Computed values

Crystal & Space group & Case & Theory & Cell volume per atom [A^3/atom] \\
\hline
potassium calcium bismuth iodide (KCaBiI$_6$) & P312 & +0.8% (0001) biaxial strain & r2SCAN meta-GGA & 47.1 \\